{"formula": "Cu₂ZnCl₄", "sg": "I4̄2m, #121", "xc": "PBEsol", "self-trapping energy of the electron polaron obtained by solving the polaron equations [eV]": 0.00, "self-trapped electron level below the conduction band edge (polaron equations) [eV]": 0.00, "maximum atomic displacement around the self-trapped electron [Å]": 0.000}